At the r2SCAN+D4 level, Pt2S2SeTe (space group Pmc2_1, #26) shows a density of 8.43 g/cm³ and an energy above competing phases of 45 meV/atom.
According to VASP (PBEsol with hybrid band edges), InAs, doped with 10^19.39 cm⁻³ Zn, grown at 900 °C with anion share 1 has a log10 of the holes per cm³ of 19.27, a log10 of the compensating charge per cm³ of 18.73, a log10 of the solubility per cm³ of 20.21 and a supersaturation of -0.229 eV.